compound	space group	case	method	remark	result
delafossite CuRhO2	-	native oxygen interstitial (O_i), in the growth that favours it most	r2SCAN with HSE06 band edges	further charges may be stable	formation energy with Fermi level in mid gap 1.29 eV
Ba7Sn(BO3)6	R-3	(11-20) surface, ending in half a plane of Ba2O2 over Ba, from the bulk band edges	HSE06 hybrid DFT	-	electron affinity -0.87 eV
monoclinic Sn2Cl3F	C2/m	-	r2SCAN+rVV10	-	layer electron affinity 4.03 eV; layer thickness between outermost nuclei 9.86 Å; layer spacing in the crystal 9.73 Å; shortest contact between layers 3.35 Å
trigonal NiInGaF6	P312	(11-20) surface, F termination above F	r2SCAN+U	-	outer atoms move out from slab middle (F) -0.15 Å